First-principles data

(0001) slab in vacuum with 4 cation layers cleaved from bulk wurtzite ZnO (space group P6_3mc), 2×2 cell, with 2 × (F⁻ added on the positive face and H⁺ added on the negative face) per 36 Å² cell / r2SCAN+rVV10 (remark: the same calculation in HSE06 missed its lab check; sensitive to the arrangement of H; the k-mesh can miss a band edge) / E_vac − E_VBM(bulk) at the positive polar surface 6.83 eV / bulk-based ionization potential (IP) of the negative polar face 4.96 eV
freestanding (100)-oriented film of rocksalt MgO (Fm-3m, 8 cation layers thick), 2×2 cell, with 1 × (O replaced by 2 Cl) on each face per 35 Å² cell / one-shot HSE06 on r2SCAN+rVV10 orbitals and geometries (remark: not checked against measurements; the k-mesh can miss a band edge) / E_vac − E_VBM averaged over both surfaces 8.62 eV / depth of the conduction band minimum below the vacuum level, averaged over both faces 3.43 eV / calculated band gap (counting any surface states) 5.20 eV
t-Hf0.5Zr0.5O2 (110) slab in vacuum (P42/nmc, 8 cation layers), indexed on a 3.6 × 3.6 × 5.2 Å cell, Hf and Zr in alternate planes, bare / one-shot HSE06 on r2SCAN+rVV10 orbitals and geometries (remark: not checked against measurements; it may have no barrier to the lower form; only metastable; the k-mesh can miss a band edge) / E_vac − E_VBM averaged over both surfaces 8.18 eV / depth of the conduction band minimum below the vacuum level, averaged over both faces 2.98 eV / calculated band gap (counting any surface states) 5.21 eV
a free-standing (001) film of 6 cation layers cut from tetragonal (P42/nmc) HfO2, indexed on a 3.6 × 3.6 × 5.2 Å cell, at -1.5% biaxial strain, bare / one-shot HSE06 on r2SCAN+rVV10 orbitals and geometries (remark: not checked against measurements; the k-mesh can miss a band edge) / E_vac − E_VBM averaged over both surfaces 8.67 eV / depth of the conduction band minimum below the vacuum level, averaged over both faces 3.05 eV / calculated band gap (counting any surface states) 5.62 eV
free-standing (001) slab of polar orthorhombic (Pca21) ZrO2 with 6 cation layers, polar axis c, with 1 × (F⁻ added on the positive face and H⁺ added on the negative face) per 27 Å² cell / HSE06 on r2SCAN+rVV10 geometries (remark: not checked against measurements; sensitive to the arrangement of H; the k-mesh can miss a band edge) / ionization energy (IE) of the surface toward which the polarization points 6.99 eV / ionisation energy I of the surface with negative bound charge 7.18 eV / electron affinity (positive polarization face) 2.28 eV / electron affinity of the negative polar surface 2.47 eV / calculated band gap (counting any surface states) 4.71 eV
freestanding (110)-oriented rutile SnO2 (P42/mnm) film 4 cation layers thick, in-plane lattice relaxed, with areas as cut, bare / one-shot HSE06 on r2SCAN+rVV10 orbitals and geometries (remark: this method missed its lab check; the k-mesh can miss a band edge) / depth of the bulk valence band maximum below the average of the two surface vacuum levels 9.27 eV
a free-standing (-111) film of 6 cation layers cut from monoclinic (P21/c) HfO2, bare, doped with 1 La for Hf and 1 F for O per 44 Å² cell, dopants in the outermost cation layer / r2SCAN+rVV10 (remark: not checked against measurements; the k-mesh can miss a band edge) / ionization potential (IP) at the face nearest the dopants 5.85 eV / IP (far surface) 6.84 eV / electron affinity Eea of the film face nearer the dopant atoms 1.69 eV / electron affinity (E_vac − EC), far face 2.69 eV / calculated band gap (counting any surface states) 4.16 eV
freestanding (110)-oriented rutile TiO2 (P42/mnm) film 4 cation layers thick, in-plane lattice relaxed, with areas as cut, bare / one-shot HSE06 on r2SCAN+rVV10 orbitals and geometries (remark: this method missed its lab check; the k-mesh can miss a band edge) / depth of the bulk valence band maximum below the average of the two surface vacuum levels 8.15 eV
a free-standing (-201) film of 2 cation layers cut from β (C2/m) Ga2O3, indexed on a 12.2 × 3.0 × 5.8 Å cell, bare / HSE06 on r2SCAN+rVV10 geometries (remark: not checked against measurements; the film left that phase as it relaxed, and what it became depends on the search; the k-mesh can miss a band edge) / ionisation potential referenced to the higher of the two faces' vacuum levels 9.10 eV / E_vac − E_VBM at the surface with the lower E_vac 7.74 eV / electron affinity of the surface with the higher vacuum level 5.32 eV / electron affinity (EA) on the lower-vacuum-level side 3.96 eV / calculated band gap (counting any surface states) 3.78 eV